Computed values

Q: What does rSCAN give for hexagonal close-packed ruthenium (ε_[11-20] = +3%, uniaxial)?
A: The DOS near EF (about ±0.2 eV) is 0.785 states/eV per atom and the mean Fermi velocity ⟨vF⟩ is 6.621 10⁵ m/s.